| formula | functional | remark | electronic dielectric constant | static dielectric constant |
|---|---|---|---|---|
| amorphous Si66Zr23Zn11 oxide | r²SCAN+rVV10 | a learned potential made the glass | 2.75 | 7.11 |
| melt-quenched amorphous SiO2–BaO–B2O3 (68.9 mol% SiO2, 21.9 mol% BaO, 9.3 mol% B2O3) | r²SCAN+rVV10 | a learned potential made the glass | 2.44 | 6.85 |
| melt-quenched amorphous HfO2–Al2O3–La2O3–TiO2 (60.4 mol% HfO2, 15.7 mol% Al2O3, 10.1 mol% La2O3, 13.8 mol% TiO2) | r²SCAN+rVV10 | a learned potential made the glass | 4.03 | 17.5 |
| melt-quenched amorphous SiO2–BaO (61 mol% SiO2, 39 mol% BaO) | r²SCAN+rVV10 | a learned potential made the glass | 2.67 | 9.78 |
| amorphous Zn36Sn31In20W13 oxide | r²SCAN+rVV10 | a learned potential made the glass | 4.29 | 15.4 |
| melt-quenched amorphous Al0.54Hf0.46O1.03N0.46 | r²SCAN+rVV10 | a learned potential made the glass | 4.32 | 15.1 |
| melt-quenched amorphous ZnO–In2O3–Al2O3 (70.1 mol% ZnO, 20.1 mol% In2O3, 9.7 mol% Al2O3) | r²SCAN+rVV10 | a learned potential made the glass | 4.07 | 13.2 |
| amorphous Al62Lu38 oxide | r²SCAN+rVV10 | a learned potential made the glass | 3.20 | 12.5 |
| amorphous Si39Te61 | r²SCAN+rVV10 | a learned potential made the glass | 8.99 | 12.1 |
| melt-quenched amorphous SiO2–B2O3–K2O (66.7 mol% SiO2, 20 mol% B2O3, 13.3 mol% K2O) | r²SCAN+rVV10 | a learned potential made the glass | 2.20 | 5.10 |
| amorphous Si67Zr17Al9Mg7 oxynitride with 28% N | r²SCAN+rVV10 | a learned potential made the glass | 3.26 | 8.51 |
| melt-quenched amorphous SiO2–BaO (71 mol% SiO2, 29 mol% BaO) | r²SCAN+rVV10 | a learned potential made the glass | 2.55 | 8.12 |